Simulation summary

With BLYP, we obtain for tetragonal I4K2Mg (space group I4/mmm) a hole mass (harmonic mean over directions) of 1.438 m_e.
Calculations on BeCuAlSe3 (space group Cm) with DFT (LDA) (remark: doubtful) yield a hole mass (harmonic mean over directions) of 0.869 m_e.